DFT-LDA gives Sn2AsS (R-3m) a volume of 22.7 Å³ per atom.
r2SCAN meta-GGA predicts that CuAl3 (Pm-3n) (remark: without LO-TO splitting) has an ω_max(Γ) of 536 1/cm.